Relaxed structures from a DFT study of Al(CH3)3 adsorbed on Al/Ni-terminated NiAl(110) precovered with 3.0 (EtCp) per nm²

They can include metastable forms and reference structures, such as a clean host or a free molecule. Learned potentials proposed many of the starting structures, and made any amorphous part.

A slab (Al57C38H54Ni56), relaxed in rev-vdW-DF2 with the first 56 atoms held:
205
Lattice="14.112 0 0 -4.704 11.6418 0 0 0 27.5" pbc="T T F"
Ni 0 0 6
Ni 7.056 0 6
Al 4.704 0.832 6
Al 11.76 0.832 6
Ni 2.352 1.663 6
Ni 9.408 1.663 6
Al 0 2.495 6
Al 7.056 2.495 6
Ni 4.704 3.326 6
Ni 11.76 3.326 6
Al 2.352 4.158 6
Al 9.408 4.158 6
Ni 0 4.989 6
Ni 7.056 4.989 6
Al -2.352 5.821 6
Al 4.704 5.821 6
Ni 2.352 6.652 6
Ni 9.408 6.652 6
Al 0 7.484 6
Al 7.056 7.484 6
Ni -2.352 8.316 6
Ni 4.704 8.316 6
Al 2.352 9.147 6
Al 9.408 9.147 6
Ni 0 9.979 6
Ni 7.056 9.979 6
Al -2.352 10.81 6
Al 4.704 10.81 6
Ni 3.528 0 8.037
Ni 10.584 0 8.037
Al 1.176 0.832 8.037
Al 8.232 0.832 8.037
Ni 5.88 1.663 8.037
Ni 12.936 1.663 8.037
Al 3.528 2.495 8.037
Al 10.584 2.495 8.037
Ni 1.176 3.326 8.037
Ni 8.232 3.326 8.037
Al -1.176 4.158 8.037
Al 5.88 4.158 8.037
Ni 3.528 4.989 8.037
Ni 10.584 4.989 8.037
Al 1.176 5.821 8.037
Al 8.232 5.821 8.037
Ni -1.176 6.652 8.037
Ni 5.88 6.652 8.037
Al 3.528 7.484 8.037
Al 10.584 7.484 8.037
Ni 1.176 8.316 8.037
Ni 8.232 8.316 8.037
Al -1.176 9.147 8.037
Al 5.88 9.147 8.037
Ni -3.528 9.979 8.037
Ni 3.528 9.979 8.037
Al 1.176 10.81 8.037
Al 8.232 10.81 8.037
Ni 2.342 1.63 10.004
Al -0.022 2.505 10.041
Ni 4.716 3.316 10.043
Al 2.346 4.165 10.008
Ni 0.025 5.016 10.024
Al -2.351 5.838 10.006
Al 4.703 5.831 10.026
Al 0.017 7.498 10.041
Al 7.053 7.501 10.039
Ni 4.665 8.306 10.012
Ni -2.354 8.361 10.048
Al 2.325 9.143 10.022
Ni -0.036 10.017 10.019
Ni 7.051 0.033 10.073
Al 4.694 0.836 10.066
Al 11.762 0.845 10.134
Al 7.058 2.502 10.147
Ni 11.766 3.325 10.068
Al 9.393 4.142 10.088
Ni 7.087 4.99 10.086
Ni 2.355 6.663 10.142
Ni 9.386 6.658 10.066
Al 9.414 9.142 10.127
Ni 7.079 10.004 10.129
Al -2.363 10.81 10.068
Al 4.71 10.819 10.065
Ni 9.397 11.63 10.119
Ni 9.372 1.64 10.168
Ni 1.179 3.391 11.933
Ni 3.509 5.001 11.914
Ni 10.628 5.049 11.95
Ni 5.856 6.638 11.943
Ni -1.162 6.668 11.921
Ni 3.454 9.92 11.928
Al 1.16 0.918 12.032
Al 3.417 2.55 12.037
Ni 1.214 8.278 11.995
Al 5.783 9.139 12.031
Al 1.16 10.774 12.05
Ni 3.51 0.004 12.07
Ni 10.523 0.001 12.13
Ni 5.68 1.709 12.104
Al 10.593 2.552 12.1
Al 5.836 4.207 12.076
Al -1.153 4.275 12.094
Al 10.642 7.494 12.069
Ni 8.145 8.214 12.087
Al -1.088 9.081 12.15
Ni -3.4 10.002 12.148
Al 8.276 10.743 12.133
Al 8.177 0.747 12.231
Ni 12.997 1.874 12.156
Ni 8.252 3.397 12.224
Al 8.278 5.826 12.181
Al 1.167 5.803 12.342
Al 3.559 7.459 12.349
H 8.384 8.608 13.854
C 10.813 0.993 13.989
C 5.806 2.786 13.98
C -2.888 11.081 13.967
C 13.148 1.137 14.085
C 6.154 1.393 14.066
C 11.957 1.946 14.057
C 7.068 3.559 14.066
C 6.622 11.298 14.07
C 8.089 11.345 14.122
C -1.467 11.4 14.144
C 8.136 2.618 14.23
H 1.08 0.18 14.28
C 7.602 1.235 14.266
C 8.013 7.624 14.257
C -3.074 9.683 14.299
H 4.87 3.188 14.375
H 1.172 8.271 14.37
H 3.516 0.746 14.52
H 5.478 0.657 14.497
H 9.885 1.248 14.475
H 7.108 4.559 14.504
C 1.765 7.365 14.507
H 6.065 10.478 14.529
H -0.085 1.538 14.596
H 1.816 3.193 14.644
H 10.091 9.251 14.614
H 9.063 2.93 14.709
H 11.077 3.858 14.659
C 1.258 6.046 14.7
H 9.943 6.52 14.688
C 3.178 7.317 14.67
H 5.897 8.194 14.744
C -0.864 10.201 14.685
H -1.292 3.744 14.847
H 0.203 5.801 14.815
H -1.913 7.04 14.81
H 3.795 8.202 14.825
C -1.811 9.184 14.801
H 8.605 10.686 14.824
C 8.895 6.692 14.932
C 11.884 3.167 14.965
C 3.515 5.976 15.044
C 6.77 7.585 14.964
H 0.173 10.119 15.016
C 2.354 5.205 15.09
H 2.629 10.918 15.05
H 4.275 11.451 15.241
C 7.943 0.163 15.304
H 4.521 5.617 15.25
C 2.229 3.772 15.498
C -1.612 7.867 15.485
H 3.233 3.358 15.701
H -0.54 7.732 15.684
C 8.215 6.108 15.997
C 6.891 6.675 16.032
C 11.713 2.748 16.433
H 9.531 4.499 16.449
H 9.028 9.352 16.504
H 4.901 9.704 16.523
H 10.763 2.214 16.591
H 0.336 3.98 16.572
H 6.064 6.291 16.633
C 7.649 0.607 16.741
H 12.527 2.078 16.748
C 1.344 3.569 16.735
H 10.653 7.849 16.675
H 6.617 0.978 16.844
C -2.374 7.763 16.815
H 7.163 3.641 16.884
H 1.238 2.499 16.974
C 8.777 5.111 16.97
H 7.996 10.694 17.044
H 8.326 1.416 17.052
H 11.718 3.628 17.093
H -2.17 6.791 17.291
C 8.369 9.692 17.318
H 4.272 8.3 17.412
C 5.029 9.102 17.439
H 3.082 11.408 17.436
H -2.058 8.556 17.509
H 1.771 4.075 17.612
C 7.732 4.212 17.633
Al 6.881 8.436 17.705
H 9.332 5.652 17.759
H 7.022 4.803 18.226
H 9.013 9.813 18.206
H 8.211 3.496 18.316
H 4.76 9.759 18.285
C 7.114 7.335 19.337
H 8.077 6.806 19.409
H 6.311 6.598 19.503
H 7.079 8.03 20.197

A slab (Al57C38H54Ni56), relaxed in rev-vdW-DF2 with the first 56 atoms held:
205
Lattice="14.112 0 0 -4.704 11.6418 0 0 0 27.5" pbc="T T F"
Ni 0 0 6
Ni 7.056 0 6
Al 4.704 0.832 6
Al 11.76 0.832 6
Ni 2.352 1.663 6
Ni 9.408 1.663 6
Al 0 2.495 6
Al 7.056 2.495 6
Ni 4.704 3.326 6
Ni 11.76 3.326 6
Al 2.352 4.158 6
Al 9.408 4.158 6
Ni 0 4.989 6
Ni 7.056 4.989 6
Al -2.352 5.821 6
Al 4.704 5.821 6
Ni 2.352 6.652 6
Ni 9.408 6.652 6
Al 0 7.484 6
Al 7.056 7.484 6
Ni -2.352 8.316 6
Ni 4.704 8.316 6
Al 2.352 9.147 6
Al 9.408 9.147 6
Ni 0 9.979 6
Ni 7.056 9.979 6
Al -2.352 10.81 6
Al 4.704 10.81 6
Ni 3.528 0 8.037
Ni 10.584 0 8.037
Al 1.176 0.832 8.037
Al 8.232 0.832 8.037
Ni 5.88 1.663 8.037
Ni 12.936 1.663 8.037
Al 3.528 2.495 8.037
Al 10.584 2.495 8.037
Ni 1.176 3.326 8.037
Ni 8.232 3.326 8.037
Al -1.176 4.158 8.037
Al 5.88 4.158 8.037
Ni 3.528 4.989 8.037
Ni 10.584 4.989 8.037
Al 1.176 5.821 8.037
Al 8.232 5.821 8.037
Ni -1.176 6.652 8.037
Ni 5.88 6.652 8.037
Al 3.528 7.484 8.037
Al 10.584 7.484 8.037
Ni 1.176 8.316 8.037
Ni 8.232 8.316 8.037
Al -1.176 9.147 8.037
Al 5.88 9.147 8.037
Ni -3.528 9.979 8.037
Ni 3.528 9.979 8.037
Al 1.176 10.81 8.037
Al 8.232 10.81 8.037
Al 4.713 0.837 10
Al -0.008 2.493 10.019
Al 7.056 2.494 10.005
Ni 11.767 3.322 9.995
Al 9.42 4.14 10.026
Ni -0.023 5.005 10.041
Ni -0.025 9.948 10.048
Ni 2.378 11.611 10.04
Ni 0.006 0.012 10.083
Al 11.743 0.815 10.079
Ni 9.433 1.632 10.068
Ni 2.349 1.674 10.115
Ni 4.678 3.316 10.075
Al 2.378 4.169 10.071
Ni 7.075 5.007 10.057
Al -2.337 5.834 10.06
Al 4.7 5.797 10.071
Ni 2.343 6.66 10.063
Ni 9.399 6.651 10.072
Al -0.013 7.489 10.124
Al 7.077 7.484 10.063
Ni -2.335 8.319 10.106
Ni 4.731 8.336 10.075
Al 2.343 9.136 10.077
Al 9.401 9.15 10.069
Ni 7.042 9.963 10.125
Al -2.382 10.821 10.071
Al 4.713 10.803 10.134
Ni 3.569 0.088 11.904
Ni 5.896 1.664 11.924
Ni 1.139 3.321 11.913
Ni 8.234 3.273 11.923
Ni 10.586 4.973 11.937
Ni 12.952 1.691 11.952
Al 1.152 5.793 12.041
Ni 5.919 6.585 11.972
Al 3.585 7.456 12.019
Ni -3.606 10.01 12.029
Al 1.117 10.857 12.037
Al 8.198 0.861 12.105
Al 10.615 2.559 12.131
Al -1.2 4.101 12.117
Al 5.919 4.104 12.073
Al 10.584 7.455 12.092
Ni 1.259 8.252 12.147
Ni 8.286 8.281 12.07
Al 5.901 9.104 12.137
Al -1.224 9.252 12.138
Ni 3.399 9.996 12.121
Al 8.214 10.867 12.117
Ni 10.567 0.114 12.199
Ni 3.51 4.978 12.157
Al 8.293 5.71 12.174
Ni -1.213 6.565 12.167
Al 1.148 0.89 12.3
Al 3.593 2.51 12.269
H 6.326 6.702 13.97
C 3.551 10.916 14.039
C 9.459 0.156 14.123
C -0.268 6.468 14.119
C 7.43 6.665 14.06
C 0.99 7.273 14.063
C -1.348 7.418 14.118
C 0.636 8.668 14.107
C 3.989 9.549 14.078
C 5.457 9.511 14.148
C 5.896 10.92 14.137
C -0.828 8.792 14.155
H 2.711 0.239 14.258
C 3.145 4.348 14.299
H 2.078 4.55 14.285
C 8.241 7.838 14.315
H 7.859 8.852 14.334
H -3.396 9.648 14.331
C 1.624 0.234 14.38
H 1.908 6.9 14.523
H -2.318 7.156 14.54
H 3.381 8.752 14.511
H 1.284 9.428 14.546
C -3.806 10.634 14.543
H 2.601 11.243 14.468
C 3.66 3.006 14.574
H 7.821 4.508 14.582
C 8.161 5.542 14.579
H 6.834 11.235 14.595
H 3.029 2.133 14.708
H 8.7 2.119 14.702
H 0.287 4.418 14.652
H 6.518 1.841 14.84
C 4.117 5.263 14.775
H 4.023 6.345 14.794
H 5.924 8.807 14.845
H -1.286 9.535 14.817
H -1.4 4.816 14.853
C 9.441 1.371 15.035
H 10.424 1.87 14.974
C -0.385 5.226 14.984
H 4.659 0.271 15.086
C 0.857 1.244 15.051
H 1.11 2.299 15.14
C 9.376 7.407 15.055
C 4.903 3.137 15.224
C 9.335 6.016 15.211
H 10.603 4.308 15.35
C 9.151 10.917 15.295
C 5.177 4.525 15.365
H 10.116 8.066 15.507
C 13.823 0.659 15.599
C 5.8 2.029 15.667
H 6.121 4.942 15.711
H 8.436 10.187 15.671
C 5.081 0.721 16
H 12.543 2.331 15.975
C 10.287 5.159 15.983
H 11.193 5.737 16.222
H 1.072 11.63 16.441
H 11.901 0.776 16.527
C 9.147 0.941 16.481
C 12.822 1.374 16.454
H 6.4 2.374 16.525
C -0.131 5.551 16.461
H 8.134 0.524 16.575
H 0.907 5.873 16.63
H 4.261 0.88 16.716
H 9.851 0.163 16.814
H -0.794 6.361 16.805
H 2.134 3.664 16.916
H 2.951 7.204 16.889
H 4.705 7.512 16.918
H 8.761 4.058 17.098
H -0.309 4.667 17.091
H 9.227 1.793 17.169
C 9.68 4.631 17.289
C 3.888 6.966 17.423
Al 4.28 5.016 17.582
H 0.155 2.252 17.843
C 2.774 3.749 17.808
H 10.391 3.978 17.819
C 13.348 1.649 17.871
H 9.413 5.462 17.959
H 3.126 2.733 18.054
H 6.788 5.277 18.272
H 13.587 0.705 18.384
H 3.798 7.41 18.43
H 12.599 2.186 18.474
H 6.297 3.579 18.485
H 2.122 4.074 18.637
C 5.953 4.623 18.572
H 5.784 4.805 19.648

A slab (Al57C38H54Ni56), relaxed in rev-vdW-DF2 with the first 56 atoms held:
205
Lattice="14.112 0 0 -4.704 11.6418 0 0 0 27.5" pbc="T T F"
Ni 0 0 6
Ni 7.056 0 6
Al 4.704 0.832 6
Al 11.76 0.832 6
Ni 2.352 1.663 6
Ni 9.408 1.663 6
Al 0 2.495 6
Al 7.056 2.495 6
Ni 4.704 3.326 6
Ni 11.76 3.326 6
Al 2.352 4.158 6
Al 9.408 4.158 6
Ni 0 4.989 6
Ni 7.056 4.989 6
Al -2.352 5.821 6
Al 4.704 5.821 6
Ni 2.352 6.652 6
Ni 9.408 6.652 6
Al 0 7.484 6
Al 7.056 7.484 6
Ni -2.352 8.316 6
Ni 4.704 8.316 6
Al 2.352 9.147 6
Al 9.408 9.147 6
Ni 0 9.979 6
Ni 7.056 9.979 6
Al -2.352 10.81 6
Al 4.704 10.81 6
Ni 3.528 0 8.037
Ni 10.584 0 8.037
Al 1.176 0.832 8.037
Al 8.232 0.832 8.037
Ni 5.88 1.663 8.037
Ni 12.936 1.663 8.037
Al 3.528 2.495 8.037
Al 10.584 2.495 8.037
Ni 1.176 3.326 8.037
Ni 8.232 3.326 8.037
Al -1.176 4.158 8.037
Al 5.88 4.158 8.037
Ni 3.528 4.989 8.037
Ni 10.584 4.989 8.037
Al 1.176 5.821 8.037
Al 8.232 5.821 8.037
Ni -1.176 6.652 8.037
Ni 5.88 6.652 8.037
Al 3.528 7.484 8.037
Al 10.584 7.484 8.037
Ni 1.176 8.316 8.037
Ni 8.232 8.316 8.037
Al -1.176 9.147 8.037
Al 5.88 9.147 8.037
Ni -3.528 9.979 8.037
Ni 3.528 9.979 8.037
Al 1.176 10.81 8.037
Al 8.232 10.81 8.037
Ni 0.019 0.036 10.047
Al 4.691 0.803 10.046
Al 11.755 0.842 10.05
Al 7.073 2.49 10.031
Ni 4.707 3.322 10.048
Ni 11.801 3.341 10.014
Al -2.326 5.825 10.007
Ni 2.323 6.614 10.042
Al -0.008 7.482 10
Ni -2.383 8.326 10.041
Al 2.358 9.114 10.048
Ni 9.422 1.639 10.087
Ni 2.336 1.684 10.059
Al 0.007 2.52 10.081
Al 9.386 4.145 10.052
Al 2.364 4.17 10.092
Ni 0.01 4.978 10.111
Ni 7.074 4.992 10.062
Al 4.677 5.794 10.061
Ni 9.423 6.669 10.114
Al 7.091 7.487 10.074
Ni 4.73 8.316 10.104
Al 9.424 9.176 10.056
Ni -0.007 9.981 10.075
Ni 7.036 9.962 10.108
Al -2.36 10.816 10.105
Al 4.705 10.787 10.123
Ni 2.325 11.583 10.104
Ni 5.911 1.669 11.926
Ni 10.628 5.025 11.861
Ni -1.152 6.641 11.925
Ni 5.887 6.595 11.926
Ni 1.125 8.255 11.938
Ni 12.941 1.712 12.043
Al 3.543 2.465 12.022
Al 10.649 2.556 12.042
Ni 8.349 8.325 12.034
Al 8.215 10.906 12.006
Ni 10.61 0.094 12.12
Al 8.223 0.786 12.052
Al 1.161 0.876 12.121
Ni 8.221 3.255 12.053
Ni 1.159 3.413 12.072
Al 5.956 4.142 12.106
Al 3.511 7.412 12.066
Al -1.194 9.077 12.076
Ni 3.393 9.899 12.096
Ni -3.578 10.034 12.129
Ni -1.166 11.625 12.086
Ni 3.654 4.9 12.215
Al 8.221 5.817 12.238
Al 1.139 5.866 12.24
Al 10.694 7.454 12.207
Al 5.952 9.029 12.204
Al 1.115 10.745 12.209
Al -1.229 4.168 12.427
H -1.126 11.512 13.847
C 9.486 0.179 13.933
H 8.47 2.917 13.881
C 2.993 3.769 13.945
H 8.525 8.336 13.907
C 3.598 10.924 13.942
C 9.62 8.582 13.951
C 0.008 11.407 14.02
C 1.537 3.969 14.093
H 9.775 5.112 14.141
C 4.081 9.578 14.057
C 5.95 10.982 14.066
H 5.188 1.953 14.228
H 3.393 2.782 14.24
C 7.957 3.872 14.156
C 5.548 9.574 14.205
H -1.258 5.447 14.297
C 10.055 9.94 14.272
H 9.445 1.152 14.421
H 0.911 3.142 14.429
C 3.644 4.969 14.436
C 8.712 5.089 14.383
H 9.353 10.771 14.361
H 2.671 11.247 14.416
Al 12.584 2.288 14.48
H 3.461 8.796 14.483
C 10.55 7.7 14.623
H 6.858 11.333 14.559
C 5.28 0.956 14.654
C -1.571 4.449 14.65
H 4.704 5.054 14.661
C 1.391 5.264 14.729
H 10.447 6.631 14.737
H 0.038 9.279 14.801
H 11.475 4.545 14.888
C 2.641 5.81 15
C 0.328 10.317 14.95
H 0.92 1.212 15.092
C 6.868 3.903 15.068
H 0.468 5.679 15.118
H 6.13 3.125 15.22
H 5.956 7.694 15.177
H 7.281 8.844 15.244
C -2.943 9.828 15.154
C 6.185 8.763 15.318
C 8.079 5.795 15.44
C -2.643 8.479 15.365
C -0.033 1.486 15.575
H 10.125 2.707 15.567
H -1.021 4.293 15.598
H 2.198 7.805 15.624
H -2.437 10.668 15.632
H -0.827 7.393 15.705
C 5.893 0.601 15.835
C 11.065 2.182 15.803
H 3.892 7.318 15.845
C 6.955 5.065 15.86
H 8.43 6.73 15.874
C 2.854 6.967 15.918
H 13.675 0.562 16.029
C 1.024 10.826 16.032
H 10.817 1.174 16.165
C -1.607 7.918 16.292
H 0.203 2.158 16.421
H 6.435 1.269 16.507
H 11.502 2.722 16.666
C 5.765 9.246 16.715
H -1.102 8.75 16.805
H 11.431 6.091 16.857
H 5.522 6.327 16.855
H 4.676 9.177 16.858
H 6.053 10.298 16.87
C 6.069 5.385 17.028
H 5.302 4.597 17.121
H 1.237 9.017 17.138
C 1.505 10.079 17.238
C -2.189 6.952 17.333
H 2.61 10.121 17.29
C 2.549 6.582 17.376
H 1.486 6.324 17.498
H 6.251 8.647 17.502
H 3.141 5.706 17.68
H -1.398 6.563 17.992
H -2.936 7.464 17.959
H 2.784 7.411 18.06
C 6.848 5.507 18.345
H 7.597 6.31 18.288
H -0.176 10.568 18.54
C 0.923 10.626 18.548
H 7.382 4.572 18.57
H 5.902 0.039 18.697
H 6.173 5.732 19.184
H 1.292 10.055 19.412

A slab (Al57C38H54Ni56), relaxed in rev-vdW-DF2 with the first 56 atoms held:
205
Lattice="14.112 0 0 -4.704 11.6418 0 0 0 27.5" pbc="T T F"
Ni 0 0 6
Ni 7.056 0 6
Al 4.704 0.832 6
Al 11.76 0.832 6
Ni 2.352 1.663 6
Ni 9.408 1.663 6
Al 0 2.495 6
Al 7.056 2.495 6
Ni 4.704 3.326 6
Ni 11.76 3.326 6
Al 2.352 4.158 6
Al 9.408 4.158 6
Ni 0 4.989 6
Ni 7.056 4.989 6
Al -2.352 5.821 6
Al 4.704 5.821 6
Ni 2.352 6.652 6
Ni 9.408 6.652 6
Al 0 7.484 6
Al 7.056 7.484 6
Ni -2.352 8.316 6
Ni 4.704 8.316 6
Al 2.352 9.147 6
Al 9.408 9.147 6
Ni 0 9.979 6
Ni 7.056 9.979 6
Al -2.352 10.81 6
Al 4.704 10.81 6
Ni 3.528 0 8.037
Ni 10.584 0 8.037
Al 1.176 0.832 8.037
Al 8.232 0.832 8.037
Ni 5.88 1.663 8.037
Ni 12.936 1.663 8.037
Al 3.528 2.495 8.037
Al 10.584 2.495 8.037
Ni 1.176 3.326 8.037
Ni 8.232 3.326 8.037
Al -1.176 4.158 8.037
Al 5.88 4.158 8.037
Ni 3.528 4.989 8.037
Ni 10.584 4.989 8.037
Al 1.176 5.821 8.037
Al 8.232 5.821 8.037
Ni -1.176 6.652 8.037
Ni 5.88 6.652 8.037
Al 3.528 7.484 8.037
Al 10.584 7.484 8.037
Ni 1.176 8.316 8.037
Ni 8.232 8.316 8.037
Al -1.176 9.147 8.037
Al 5.88 9.147 8.037
Ni -3.528 9.979 8.037
Ni 3.528 9.979 8.037
Al 1.176 10.81 8.037
Al 8.232 10.81 8.037
Ni 0.012 0.014 10.044
Al 4.705 0.837 10.008
Al -0.009 2.481 10.023
Al 7.053 2.499 10.007
Ni 11.767 3.324 9.994
Al 9.421 4.146 10.03
Ni -0.021 4.992 10.045
Al 9.394 9.142 10.044
Al -2.367 10.829 10.04
Ni 2.378 11.614 10.038
Al 11.751 0.818 10.087
Ni 9.437 1.64 10.067
Ni 2.341 1.673 10.113
Ni 4.669 3.312 10.096
Al 2.373 4.157 10.084
Ni 7.076 5.014 10.061
Al -2.333 5.832 10.064
Al 4.697 5.793 10.07
Ni 2.345 6.65 10.065
Ni 9.404 6.651 10.086
Al -0.008 7.482 10.124
Al 7.083 7.489 10.068
Ni -2.329 8.311 10.079
Ni 4.735 8.337 10.08
Al 2.347 9.136 10.074
Ni -0.021 9.943 10.052
Ni 7.046 9.969 10.124
Al 4.716 10.809 10.135
Ni 3.522 0.073 11.914
Ni 5.892 1.665 11.921
Ni 1.13 3.263 11.929
Ni 8.234 3.284 11.925
Ni 10.591 4.983 11.944
Ni -3.56 10.005 11.927
Ni 12.982 1.681 11.97
Al 1.157 5.771 12.042
Ni 5.91 6.599 11.961
Al 3.578 7.46 12.021
Al 1.105 10.865 12.032
Al 8.199 0.866 12.096
Al 10.623 2.565 12.128
Al -1.199 4.091 12.12
Al 5.918 4.114 12.087
Al 10.602 7.473 12.103
Ni 1.253 8.266 12.136
Ni 8.31 8.307 12.082
Al 5.911 9.118 12.135
Al -1.242 9.259 12.142
Ni 3.402 10.002 12.113
Al 8.252 10.863 12.093
Ni 10.577 0.13 12.198
Ni 3.496 4.989 12.162
Al 8.291 5.725 12.192
Ni -1.188 6.551 12.167
Al 3.581 2.493 12.32
Al 1.149 0.815 12.523
H 6.36 6.819 13.987
C 3.555 10.921 14.028
C 9.451 0.176 14.121
C -0.192 6.479 14.121
C 7.459 6.778 14.085
C 1.032 7.332 14.066
C -1.307 7.386 14.126
C 0.624 8.708 14.108
C -0.84 8.774 14.148
C 5.48 9.543 14.144
C 4.01 9.56 14.068
C 5.901 10.957 14.143
C 3.257 4.524 14.298
C 8.3 7.936 14.319
H 2.211 4.809 14.368
H 7.947 8.96 14.401
C 3.644 3.116 14.504
H 0.381 4.413 14.54
H 1.972 6.993 14.506
H -2.266 7.09 14.547
H 3.408 8.754 14.493
H 1.246 9.5 14.527
H 2.601 11.237 14.457
H 2.548 0.505 14.622
H 7.791 4.619 14.603
C 8.177 5.635 14.567
H 6.835 11.285 14.603
C 1.463 0.468 14.735
H 8.643 2.129 14.663
H 2.893 2.348 14.681
H 6.423 1.754 14.764
H 5.959 8.844 14.838
H -1.338 9.516 14.776
H -3.58 9.89 14.754
H -1.281 4.814 14.888
C 4.284 5.307 14.904
H 4.529 0.233 14.95
C 9.393 1.399 15.019
H 10.366 1.918 14.972
C -0.254 5.213 14.956
H 4.284 6.395 14.982
C 9.452 7.466 15.018
C -3.891 10.872 15.101
C 4.879 3.112 15.212
C 9.382 6.079 15.173
C 0.671 1.523 15.319
H 0.915 2.583 15.3
H 10.591 4.326 15.34
C 5.256 4.451 15.436
H 10.218 8.101 15.456
C 5.713 1.935 15.601
C 9.052 11.192 15.805
C 4.956 0.639 15.883
C 13.666 0.979 15.934
H 6.149 4.768 15.97
C 10.309 5.202 15.953
H 8.288 10.487 16.134
H 12.418 2.696 16.152
H 11.236 5.749 16.185
H 0.927 11.514 16.297
C 0.117 5.477 16.421
H 8.068 0.543 16.536
C 9.075 0.977 16.462
H 6.33 2.218 16.47
H 1.168 5.789 16.519
H 4.141 0.788 16.606
H 11.657 1.171 16.617
C 12.599 1.735 16.667
H 9.787 0.218 16.82
H -2.242 8.135 16.835
H -0.51 6.272 16.854
H -0.015 4.565 17.021
H -1.056 9.456 16.982
H 9.122 1.839 17.143
H 8.737 4.185 17.085
C 9.673 4.734 17.271
C -1.983 9.039 17.407
H 2.014 1.254 17.622
Al -3.426 10.377 17.722
H 10.355 4.073 17.826
H 9.432 5.596 17.911
H 8.685 8.714 17.888
C 12.922 2.002 18.145
H -0.256 2.571 18.253
C 1.983 0.462 18.388
H -1.726 8.691 18.427
C 9.067 9.54 18.515
H 12.111 2.572 18.625
H 13.047 1.059 18.696
H 8.231 10.236 18.688
H 3.015 0.316 18.751
H 1.395 0.858 19.231
H 9.323 9.097 19.494
